RbSrMg4 (F-43m) by SCAN -> V/N 34 Å³ per atom